First-principles data

We ran r2SCAN+SOC on Zr2CuTe4 [No. 141] and found that its density of states N(E) averaged over approximately EF ± 0.4 eV is 0.474 states/eV per atom.

We ran MS0 on Mo3S3Br [R-3] and found that its density of states N(E) averaged over approximately EF ± 0.4 eV is 0.539 states/eV per atom.

When Sc5Sb2As2S [Imm2] is calculated with rMS-RPBEl, the density of states N(E) averaged over approximately EF ± 0.4 eV is 0.250 states/eV per atom.

When neutral Al on the Y site (AlY) in YPdGa2Al4 [No. 123] (32-atom simulation cell) is calculated with TM, the density of states N(E) averaged over approximately EF ± 0.4 eV is 0.273 states/eV per atom.

We ran HSE06 on Sn replacing Mo (SnMo) (site 2 of 3) in ordered W1.5Mo1.5CrN4 [No. 156] (11.1% Sn doping) (remark: doubtful: the cell isn't fully relaxed) and found that its density of states N(E) averaged over approximately EF ± 0.4 eV is 0.235 states/eV per atom, its spin polarization P close to the Fermi level is -17.73 %, its total spin moment per cell is 12.72 μ_B and its maximum atom-resolved spin moment is 2.624 μ_B.

We ran N12 on Zr5SnSb2 [No. 15] and found that its density of states N(E) averaged over approximately EF ± 0.4 eV is 0.820 states/eV per atom.

When ZrTaNbN [No. 99] is calculated with MS-PBEl, the density of states N(E) averaged over approximately EF ± 0.4 eV is 0.690 states/eV per atom.

We ran r2SCAN on a neutral H interstitial in LaPt4Ge12 [Im-3] (34-atom cell) and found that its density of states N(E) averaged over approximately EF ± 0.4 eV is 0.424 states/eV per atom.

We ran PBEsol on Ag substituting for Pd in Ti2Pd2Ni2InAl [P-4m2] (1 in 8) and found that its density of states N(E) averaged over approximately EF ± 0.4 eV is 0.745 states/eV per atom.

When Au replacing Ru (AuRu) in Ru2FeAl [No. 166] (on 1 of 16 sublattice sites) is calculated with MS-B86bl, the density of states N(E) averaged over approximately EF ± 0.4 eV is 0.603 states/eV per atom, the spin polarization P close to the Fermi level is 5.35 %, the total spin moment per cell is 0.117 μ_B and the maximum atom-resolved spin moment is 2.940 μ_B.

When HfZr2NbTe8 [No. 2] is calculated with r2SCAN+D3(BJ), the density of states N(E) averaged over approximately EF ± 0.4 eV is 0.414 states/eV per atom.

We ran PBEsol on vanadium replacing Mo in MoCo4Pt [No. 216] (on 1 of 4 sublattice sites) (remark: doubtful) and found that its density of states N(E) averaged over approximately EF ± 0.4 eV is 1.471 states/eV per atom, its spin polarization P close to the Fermi level is -47.06 %, its total spin moment per cell is 13.96 μ_B and its maximum atom-resolved spin moment is 1.013 μ_B.

We ran PBEsol on Lu4Pd3PtSi4 [No. 5] (remark: doubtful: it relaxed to a cell whose proportions differ from the given one's by over 8%) and found that its density of states N(E) averaged over approximately EF ± 0.4 eV is 0.578 states/eV per atom and its excess enthalpy over a mechanical mixture of I41md LuPtSi and I41md LuPdSi is -0.316 meV per atom.

When the manganese diantimonide(111) surface [No. 205] (11.2 Å thick layer) is calculated with PBEsol, the density of states N(E) averaged over approximately EF ± 0.4 eV is 0.685 states/eV per atom, the spin polarization P close to the Fermi level is -30.37 % and the maximum atom-resolved spin moment is 3.360 μ_B.

We ran PBEsol on PuIr3B2 [No. 191] (remark: doubtful) and found that its density of states N(E) averaged over approximately EF ± 0.4 eV is 1.014 states/eV per atom and its spin polarization P close to the Fermi level is 78.91 %.

We ran r2SCAN-L on Na replacing Si (NaSi) in Mn5Si3-type Y5Si3 (8.33% Na doping) and found that its density of states N(E) averaged over approximately EF ± 0.4 eV is 0.706 states/eV per atom.

We ran r2SCAN on a neutral missing Pt atom (VPt) (next to 2 Au and 10 Pt) in Pt8Au [No. 139] (27-atom simulation cell) and found that its density of states N(E) averaged over approximately EF ± 0.4 eV is 1.348 states/eV per atom.

When YRh2Zn3 [No. 191] is calculated with N12, the density of states N(E) averaged over approximately EF ± 0.4 eV is 0.648 states/eV per atom.

We ran HSE06 on a neutral Ga self-interstitial (Ga_i) in Co2GaGe2 [No. 164] (30-atom simulation cell) and found that its density of states N(E) averaged over approximately EF ± 0.4 eV is 0.251 states/eV per atom.

When a neutral missing O atom (VO) (site 1 of 4) in CaNbSi2O7 [No. 5] (33-atom simulation cell) is calculated with HISS, the density of states N(E) averaged over approximately EF ± 0.4 eV is 0.249 states/eV per atom.

We ran mBEEF on Cl replacing Se (ClSe) (4-fold site) in W4AlSe8 [No. 216] (on 1 of 16 sublattice sites) (remark: doubtful: the cells may differ in a second way, such as a distortion that only some of them made, so their differences needn't come from the stated change) and found that its density of states N(E) averaged over approximately EF ± 0.4 eV is 0.420 states/eV per atom.

When Sn3Ge3Si [Cm] is calculated with optB88-vdW, the density of states N(E) averaged over approximately EF ± 0.4 eV is 0.068 states/eV per atom.

When PuAl3 [Pm-3m] is calculated with AM05 (remark: not the ground state), the density of states N(E) averaged over approximately EF ± 0.4 eV is 1.640 states/eV per atom, the spin polarization P close to the Fermi level is 69.90 % and the maximum atom-resolved spin moment is 4.959 μ_B.

We ran r2SCAN on Ca5Mg [P-6m2] and found that its density of states N(E) averaged over approximately EF ± 0.4 eV is 1.112 states/eV per atom.